Formula & Space group & Case & Theory & Remark & Result & measured \\
\hline
trigonal InGaBP$_{3}$ & P3m1, No. 156 & - & DFT (PBEsol) & - & elastic tensor component C$_{33}$ 218.8 GPa; elastic tensor component C$_{44}$ 44.09 GPa; isotropic Poisson ratio (VRH) 0.278; Vickers hardness predicted by an empirical model 6.907 GPa; polycrystalline longitudinal sound velocity 5.913 km s⁻¹; polycrystalline transverse sound velocity 3.280 km s⁻¹ & - \\
xenotime-type lutetium orthophosphate & - & +3% [001] uniaxial strain & r2SCAN meta-GGA & - & strain energy 9.610 meV per atom; uniaxial stress σ (positive in tension) 8.670 GPa & - \\
monoclinic MgZn$_{2}$SbAs & C2/m, No. 12 & - & SevenNet-0 (machine-learned potential) & - & compression modulus 51 GPa & - \\
tetragonal Mg$_{4}$RhCu & P4/mmm, No. 123 & - & r2SCAN meta-GGA & - & ρλ along the c-axis 15.43 10⁻¹⁶ Ω m² & - \\
monoclinic Ba$_{2}$Cu$_{2}$Cd$_{2}$S$_{5}$ & C2/m, No. 12 & - & r2SCAN+rVV10 & - & average volume per atom 22.6 Å3/atom & - \\
wurtzite cadmium sulphide & - & -1% [11$\bar{2}$0] uniaxial strain & PET-OMAD-S (machine-learned potential) & - & strain energy 0.357 meV per atom; uniaxial stress σ (positive in tension) -0.472 GPa & - \\
diamond (carbon) & - & -1.5% [110] uniaxial strain & DFT (PBEsol) & - & lowest q = 0 optical phonon frequency ν$_{opt}$ (minus sign if imaginary) 1310 cm^-1; Tr(κ$_{L}$)/3 at 300 K 2490 W m-1 K-1; orientation-averaged phonon thermal conductivity at 300 K for isotopically pure material 3404 W m-1 K-1 & unstrained C (diamond, Fd-3m): thermal conductivity = 19.5 W/(cm K), or 1950 W/(m K) (300 K) \\
tetragonal ScAlN$_{2}$ & P4/mmm, No. 123 & biaxially strained by +2.4% in the (001) plane & SCAN & - & average volume per atom 10.3 Å3/atom & - \\
PbSnSe2 & P4/mmm & -0.8% biaxial strain in the (001) plane & BEEF-vdW & - & strain energy 1.493 meV per atom; direction-averaged in-plane stress σ$_{ip}$ (positive for tension) -0.990 GPa & - \\
monoclinic SrZrP$_{2}$O$_{8}$ & C2/m, No. 12 & - & r2SCAN meta-GGA & - & average volume per atom 14.0 Å3/atom & - \\
tetragonal Cr$_{2}$IrRh & P4/mmm, No. 123 & - & MS-PBEl & doubtful: the cell and its end members may not have kept one structure & excess enthalpy over a mechanical mixture of P4/mmm CrRh and P4/mmm CrIr -4.910 meV per atom & - \\
TaNb3P4 & Cm & - & r2SCAN meta-GGA & - & cell parameter a 11.92 Å; b-axis lattice constant 3.337 Å; c 6.666 Å; theoretical density 7.613 g/cc; mean nearest-neighbour distance 2.536 Å; interaxial angle β in the conventional cell 106.2 degrees & - \\